Simulation summary

ordered W₀.₂₅Mo₀.₇₅S₂ (P6̄m2, #187), +1.5% axial strain along [112̄0] at fixed cross-section by GFN1-xTB (tight binding) (remark: doubtful: it relaxed to a cell whose proportions differ from the given one's by over 8%) → hole mass (harmonic mean over directions) 0.852 m_e, energy relative to the unstrained cell 1.930 meV/atom, uniaxial stress, positive in tension 2.313 GPa
Mo4Se7S, sheet by PBEsol (remark: doubtful) → ionization potential 5.34 eV